Calculated properties

Formula & Space group & System & Theory & Remark & Thermoelectric power (TEP) at room temperature with doping of 1e+18 per cubic centimetre [μV K⁻¹] & Thermoelectric power (TEP) at room temperature with doping of 1e+19 per cubic centimetre [μV K⁻¹] & Thermoelectric power (TEP) at room temperature with doping of 1e+20 per cubic centimetre [μV K⁻¹] & Thermoelectric power (TEP) at room temperature with doping of 1e+21 per cubic centimetre [μV K⁻¹] \\
\hline
tungsten dinitride & Fd-3m, no. 227 & positive charge carriers (holes) & r2SCAN with spin–orbit coupling & The undoped crystal's own electrons and holes change the coefficient by 10 μV/K or more up to 10¹⁸ per cm³ at 900 K, and the second set's often at heavier doping and lower temperature too. Those values hang on the gap, and on giving electrons and holes the same relaxation time. r2SCAN usually makes a gap too narrow. HSE06 gives these bands a gap of 1.36 eV & 633 & 434 & 237 & 58 \\